SrNiCuSi (space group #187)
functional: r2SCAN meta-GGA
atomic volume: 18.9 Å³ per atom

C$_6$H$_{10}$O (space group #19)
functional: r2SCAN+rVV10
ΔE$_f$: -0.24 eV per atom

RbNaHfTe$_3$ (space group #15)
functional: r2SCAN+rVV10
ΔE$_f$: -1.09 eV per atom

MnPdP (space group #189)
functional: r2SCAN meta-GGA
mean Mn Bader volume: 10.1 Å^3
mean Pd Bader volume: 15.7 Å^3
mean P Bader volume: 15.2 Å^3